Computed values

LiTl3Sb2S6 (space group C2/m) by HSE06 -> theoretical band gap in the presence of spin-orbit coupling 0.00 eV
TaRuRhCu (space group F-43m) by r2SCAN -> theoretical band gap in the presence of spin-orbit coupling 0.00 eV
Ni6Pt2Sb (space group P-1) by r2SCAN -> theoretical band gap in the presence of spin-orbit coupling 0.00 eV
CmCl₅ (space group P1̄) by r²SCAN+rVV10 -> theoretical band gap in the presence of spin-orbit coupling 3.09 eV
BaCa2Ag2Sn2 (space group R-3m) by r2SCAN -> theoretical band gap in the presence of spin-orbit coupling 0.00 eV
Rb3Re2O8 (space group R-3m) by r2SCAN -> theoretical band gap in the presence of spin-orbit coupling 0.00 eV
SrMgSn3 (space group I-4m2) by r2SCAN -> theoretical band gap in the presence of spin-orbit coupling 0.00 eV
intermetallic Ba₂Au₄InSn₃ (space group P4̄m2) by r2SCAN -> theoretical band gap in the presence of spin-orbit coupling 0.00 eV
palladium indium oxide Pd₂InO₄ (space group I4₁/a) by HSE06 -> theoretical band gap in the presence of spin-orbit coupling 0.00 eV
calcium zirconium antimonide CaZrSb₂ (space group R3m) by HSE06 -> theoretical band gap in the presence of spin-orbit coupling 0.00 eV
tantalum rhodium boride TaRhB₃ (space group Cmcm) by r2SCAN -> theoretical band gap in the presence of spin-orbit coupling 0.00 eV
lithium iridium oxide Li₅IrO₆ (space group C2/m) by r2SCAN -> theoretical band gap in the presence of spin-orbit coupling 0.00 eV
SrCuTe₂Se₄ (space group I4̄2m) by r²SCAN+rVV10 -> theoretical band gap in the presence of spin-orbit coupling 0.00 eV
intermetallic Fe₂Pt₈Cu (space group C2/m) by r2SCAN -> theoretical band gap in the presence of spin-orbit coupling 0.00 eV
barium palladium gold antimonide Ba₂Pd₆AuSb (space group C2/m) by r2SCAN -> theoretical band gap in the presence of spin-orbit coupling 0.00 eV
barium actinium sulfide Ba₃AcS₄ (space group Cmmm) by r²SCAN+rVV10 -> theoretical band gap in the presence of spin-orbit coupling 0.00 eV